Calculated properties

1. SnS$_{2}$ (space group No. 166): rev-vdW-DF2 shear modulus (Hill average) 20.53 GPa, Young's modulus (Hill average) 51.03 GPa, elastic constant C11 120.5 GPa, elastic constant C12 29.00 GPa, elastic constant C13 11.21 GPa